DFT results

## antipolar Pbca HfO2 (211) slab in vacuum (5 cation layers), indices for (a, b, c) = (10.0, 5.2, 5.0) Å, substitutional NH on O sites, 4 per 89 Å² on each side
r2SCAN+rVV10 results
remark: not checked against measurements
average Bader charge per cation in cation layer 1 from each surface, both sides averaged: 2.59 e
average Bader charge per cation in cation layer 2 from each surface, both sides averaged: 2.66 e
average Bader charge per cation in cation layer 3 from each surface, both sides averaged: 2.66 e

## (010)-oriented freestanding β-Ga2O3 (C2/m) film 10 cation layers thick, indexed using lattice constants 12.2 × 3.0 × 5.8 Å, double-sided O adsorption as peroxo species, +3 O per face per lateral cell of 69 Å²
r2SCAN+rVV10 results
remark: not checked against measurements
average Bader charge per cation in cation layer 1 from each surface, both sides averaged: 1.89 e
average Bader charge per cation in cation layer 2 from each surface, both sides averaged: 1.94 e
average Bader charge per cation in cation layer 3 from each surface, both sides averaged: 1.96 e
average Bader charge per cation in cation layer 4 from each surface, both sides averaged: 1.96 e
average Bader charge per cation in cation layer 5 from each surface, both sides averaged: 1.96 e

## substrate-free cubic CeO2 film (Fm-3m fluorite phase, (100) orientation, 6 cation layers), 29 Å² surface cell, 1 HF added to each of the top and bottom faces
r2SCAN+rVV10 results
remark: not checked against measurements
average Bader charge per cation in cation layer 1 from each surface, both sides averaged: 2.39 e
average Bader charge per cation in cation layer 2 from each surface, both sides averaged: 2.38 e
average Bader charge per cation in cation layer 3 from each surface, both sides averaged: 2.38 e

## freestanding rutile-type GeO2 (P42/mnm) nanosheet with (101) faces and a thickness of 6 cation layers, relaxed in-plane lattice parameters, as-cut surface areas, clean surfaces
r2SCAN+rVV10 results
remark: not checked against measurements
average Bader charge per cation in cation layer 1 from each surface, both sides averaged: 2.46 e
average Bader charge per cation in cation layer 2 from each surface, both sides averaged: 2.60 e
average Bader charge per cation in cation layer 3 from each surface, both sides averaged: 2.60 e

## a free-standing (111) film of 5 cation layers cut from monoclinic (P21/c) Hf0.5Zr0.5O2, Hf and Zr in alternate planes, with 4 × (O replaced by 2 F) on each face per 49 Å² cell
r2SCAN+rVV10 results
remark: not checked against measurements
average Bader charge per cation in cation layer 1 from each surface, both sides averaged: 2.75 e
average Bader charge per cation in cation layer 2 from each surface, both sides averaged: 2.66 e
average Bader charge per cation in cation layer 3 from each surface, both sides averaged: 2.66 e